First-principles data

YAG (Al5O12Y3), phosphorus-for-oxygen substitution (P(O))
functional: DD-RSH-CAM
distance from the P atom to its nearest neighbour, O (charge +7): 1.50 Å
displacement of the P atom from the lattice site (charge +7): 1.54 Å